First-principles data

N-for-O substitution in amorphous In-Ga oxide with 1 In to every 5 Ga, O site, d(Ga–O) = 1.87, 1.91, 1.92 Å in the defect-free cell | DD-PBE0 (remark: a learned potential made the glass; not checked against measurements, and a related check on crystals missed; a single hole may be bound too weakly; one site in one model) | donor ionization energy (+1/0) 1.38 eV | (0/−1) charge transition level below the CBM 1.09 eV | (+1/0) charge transition level above the VBM 3.00 eV | acceptor ionization energy (0/−1) 3.29 eV
N_O defect in amorphous In2O3, O site, d(In–O) = 2.07, 2.08, 2.14 Å in the defect-free cell | hybrid DFT (HSE06) (remark: a learned potential made the glass; not checked against measurements, and a related check on crystals missed; the RPA puts such levels lower in energy; one site in one model) | (+1/−1) charge transition level below the CBM 0.21 eV